Calculated properties

r2SCAN+rVV10 predicts that the L12 Al3Sc(111) / one sheet of h-BN / L12 Al3Sc(111) junction (listed from the bottom up, matched at 3:16:3 surface cells, each crystal's close-packed rows turned from the last one's by 30° then 30°, the two leads aligned, taking the sheet's zigzag rows) (remark: an idealized interface) has an interlayer spacing (between the h-BN and the upper Al3Sc) of 3.66 Å, a shortest B-Al distance (between the h-BN and the upper Al3Sc) of 3.60 Å, a shortest B-Sc distance (between the h-BN and the upper Al3Sc) of 3.86 Å, a shortest N-Al distance (between the h-BN and the upper Al3Sc) of 3.65 Å and a shortest N-Sc distance (between the h-BN and the upper Al3Sc) of 3.61 Å.